DFT results

Compound	Space group	Method	Log moment slope with log volume	Hydrostatic bulk modulus [GPa]
CoTiS3O12	Cc, No. 9	r2SCAN+U	-0.02	57.6
NiV2Si	P4/mmm, No. 123	r²SCAN	3.98	182
Ni10ZrLa	Pmmm, No. 47	r²SCAN	1.47	167
CuPt6Fe	Fm-3m, No. 225	r²SCAN	0.85	246
CoSrSi2	R-3m, No. 166	r²SCAN	1.35	86.6
RhFe15	Pm-3m, No. 221	r²SCAN	0.45	192
RuNi3La4Si4	P-4m2, No. 115	r²SCAN	0.44	48.3
4Hb-TaS2	-	r2SCAN+rVV10	2.05	38.0
Pd2MnV	P4/mmm, No. 123	r²SCAN	0.66	147
PtPdMnMg	I-4m2, No. 119	r²SCAN	0.33	137
Ru7Yb4Sb6	Im-3m, No. 229	r²SCAN	1.29	135
Y4La	R-3m, No. 166	r²SCAN	0.66	35.7